When barium cerium copper sulfide (BaCeCuS3) (Cmcm) is calculated with r²SCAN+rVV10, the electron effective mass is 0.68 m_e.

When MgGaBO4 (Cmcm) is calculated with r2SCAN, the electron effective mass is 0.41 m_e.

We ran r2SCAN on Sr3PbC4O12 (R32) and found that its electron effective mass is 5.00 m_e.

When magnesium nickel fluoride (MgNi2F6) (P-31m) is calculated with r²SCAN+U, the electron effective mass is 43.00 m_e.

We ran r²SCAN+rVV10 on Ba3Se2S (C2/c) and found that its electron effective mass is 0.43 m_e.

We ran r²SCAN+rVV10 on SrPuBr4 (R-3m) and found that its electron effective mass is 0.51 m_e.

We ran r2SCAN on RuCaBO5 (C2/c) and found that its electron effective mass is 1.10 m_e.

When K2TeS4 (C2/m) is calculated with r²SCAN+rVV10, the electron effective mass is 1.00 m_e.

We ran r2SCAN on thallium cadmium fluoride (TlCd2F5) (Cmcm) and found that its electron effective mass is 0.80 m_e.

When yttrium indium iodide (YInI6) (C2) is calculated with r²SCAN+rVV10, the electron effective mass is 1.50 m_e.

When CdH10C8O12 (P-1) is calculated with r²SCAN+rVV10, the electron effective mass is 3.30 m_e.

We ran r²SCAN+rVV10 on Rb3ScSb2Te6 (C2/m) and found that its electron effective mass is 0.55 m_e.